1. TaNbN2 [P-6m2], at 12 GPa: vdW-DF-C09 density of states at the Fermi level 0.177 states/eV per atom, mean Fermi velocity 4.792 10⁵ m/s
2. WCu [Cmme], same cell size and shape as WAg: LDA density of states at the Fermi level 0.496 states/eV per atom, mean Fermi velocity 4.884 10⁵ m/s
3. Cs2AuSbCl6 [P4/mmm]: r2SCAN+SOC (remark: doubtful) density of states at the Fermi level 0.115 states/eV per atom
4. Ti3Zn [Pm-3m]: LDA density of states at the Fermi level 0.872 states/eV per atom, mean Fermi velocity 2.163 10⁵ m/s
5. HfZrCSe [R3m]: PBE (remark: doubtful: the smearing may have much effect on the result) density of states at the Fermi level 0.269 states/eV per atom
6. Sn2GeC [P3m1]: LDA (remark: doubtful) density of states at the Fermi level 0.176 states/eV per atom, mean Fermi velocity 4.419 10⁵ m/s
7. B1 zirconium carbide: PBEsol density of states at the Fermi level 0.150 states/eV per atom, mean Fermi velocity 5.483 10⁵ m/s
8. Pb2NbZrO6 [P4/mmm]: AM05 density of states at the Fermi level 0.392 states/eV per atom
9. TaZrSi2 [R-3m], -2% biaxial strain in the (0001) plane: PBEsol density of states at the Fermi level 0.626 states/eV per atom, energy relative to the unstrained cell 5.291 meV/atom, mean in-plane stress, positive in tension -2.602 GPa
10. SnReS2Se2 [P3m1]: r2SCAN density of states at the Fermi level 0.385 states/eV per atom
11. WReO6 [P4/mmm], 3 GPa: vdW-DF-cx density of states at the Fermi level 0.170 states/eV per atom
12. Fe5Co2Ni3 [P4/mmm]: LDA density of states at the Fermi level 0.931 states/eV per atom, spin polarisation near the Fermi level -58.49 %, largest spin moment on one atom 2.656 μB
13. Mn6AuGaC2 [P4/mmm]: PW91 density of states at the Fermi level 0.611 states/eV per atom, spin polarisation near the Fermi level -41.91 %, largest spin moment on one atom 3.062 μB
14. RuRh [P2/m], +2.25% (010) biaxial strain: rev-vdW-DF2 density of states at the Fermi level 1.188 states/eV per atom
15. PdPtGeSi [Pm], -3% biaxial strain in the (100) plane: PBE density of states at the Fermi level 0.250 states/eV per atom, energy relative to the unstrained cell 18.86 meV/atom, mean in-plane stress, positive in tension -6.575 GPa
16. ZrSiCSn [P3m1]: PBEsol density of states at the Fermi level 0.582 states/eV per atom
17. PtPd2GaAl2 [Cmmm]: PBEsol density of states at the Fermi level 0.318 states/eV per atom
18. Ba2SnMnO6 [P4/mmm]: AM05 (remark: not the ground state) density of states at the Fermi level 0.188 states/eV per atom, spin polarisation near the Fermi level 99.97 %, largest spin moment on one atom 2.781 μB
19. cubic calcium ruthenium trioxide [Pm-3m]: PBEsol density of states at the Fermi level 0.528 states/eV per atom, spin polarisation near the Fermi level 6.76 %, largest spin moment on one atom 0.810 μB
20. Cu5AgSn2 [Pmm2], on the lattice of Cu5NiSn2: PBEsol density of states at the Fermi level 0.272 states/eV per atom
21. auricupride (AuCu3): r2SCAN+SOC (remark: doubtful) density of states at the Fermi level 0.296 states/eV per atom, mean Fermi velocity 8.076 10⁵ m/s
22. Pd3PtGe2Si2 [Pm]: vdW-DF density of states at the Fermi level 0.233 states/eV per atom
23. RuCoPtSi6 [I4mm]: PBEsol density of states at the Fermi level 0.382 states/eV per atom
24. AlGa3N2P2 [P3m1], +2.4% biaxial strain in the (0001) plane: LDA density of states at the Fermi level 0.098 states/eV per atom